- TlO (No. 166): r²SCAN magnetic moment per atom 0.00 Bohr magnetons per atom
- Li2Ba2GeSbS2 (No. 115): vdW-DF3-opt2 magnetic moment per atom 0.00 Bohr magnetons per atom